When a Ge vacancy with added H near the interface of pseudomorphic Si0.5Ge0.5 on Si(001) (3.5 Å into the Si0.5Ge0.5 from interface 1) is calculated with HSE06 (remark: one site in one model; this method missed its lab check), the thermodynamic charge transition level ε(0/-1) referenced to the Si0.5Ge0.5 valence band maximum is 0.32 eV and the thermodynamic charge transition level ε(-1/-2) referenced to the Si0.5Ge0.5 valence band maximum is 0.67 eV.
When interstitial H near the interface of SiO2 on Si0.5Ge0.5(001) strained to Si (4.0 Å into the Si0.5Ge0.5 from interface 2, bonded to 2 Si at charge +1, bonded to 1 Si at charge -1) is calculated with HSE06 (remark: one site in one model; a metastable level; its depth differs with its charge; this method missed its lab check), the thermodynamic charge transition level ε(+1/0) referenced to the Si0.5Ge0.5 valence band maximum is 0.59 eV, the (+1/0) charge transition level below the CBM of Si0.5Ge0.5 is 0.15 eV, the defect level (+1/0) above EV of a-SiO2 is 5.28 eV and the EC − Et (+1/0, a-SiO2) is 2.20 eV.